DFT results

compound	symmetry	theory	formation energy [eV/atom]
Sc3Au4Al7	C2/m	r²SCAN	-0.66
orthorhombic Sr$_{3}$P$_{4}$	Fdd2	r²SCAN+rVV10	-1.16